Simulation summary

With r²SCAN+rVV10, we obtain for acetylacetone (enol) adsorbed on amorphous SiO2 with 4.1 F per nm² (molecularly adsorbed at 0.69 per nm²) (remark: one small patch, and a learned potential made the glass; the surface is metastable, as it has a lower form) a shortest nonbonded distance from adsorbate O to surface F of 2.90 Å.